Computed values

CdMnCrO4 (space group P4_122) was studied in r2SCAN+U, where its energy of formation equals -1.97 eV/atom.
Within HSE06, NiCrF6 (space group I4/m) is found to have a largest atomic moment of 1.77 μB, a magnetisation of 0.44 T and a lead of parallel spins over the best other order of 2 meV per magnetic atom.
Within PBEsol+DMFT at 600 K, MnAsO4·H2O (space group C2/c) is found to have a magnetic ions' share of the states at the poorer edge of the gap by DMFT, taken as 0 if there is no gap or a wide band sets it of 66 % and a mean lasting moment of the Mn atoms by DMFT of 3.9 μB.
Within r2SCAN+U, FeV2SbO8 (space group Cmmm) is found to have a volume of 10.4 Å³/atom.
KSi2O3F3 (space group F-43m) was studied in r²SCAN, where its net moment equals 0.00 μB/atom.
Within anisotropic Eliashberg theory in PBEsol, Ti2AgAl (space group I4/mmm) is found to have a superconducting temperature by anisotropic Eliashberg theory of 2.9 K.
AlB3O6 (aluminium metaborate) (space group P-1) was studied in HSE06, where its calculated band gap equals 7.05 eV.
Within r2SCAN+rVV10, tolbachite (copper dichloride) is found to have a density of 3.50 g/cm³ and an energy above competing phases of -156 meV/atom. Experiment gives it a density of 3.4 g/cm³ (tolbachite).